First-principles data

1. Ag_Ni at the Σ5 (310)[001] STGB of CsCl-type NiAl, substitutional at the most open Ni site, one solute per 0.78 nm²: r2SCAN (remark: not checked against measurements) E_seg relative to a substitutional site in bulk NiAl (negative if bound) -0.82 eV